Calculated properties

CaPtAl2 (R3m, no. 160), keeping the BaPtAl2 lattice; HSEsol; theoretical band gap: 0.00 eV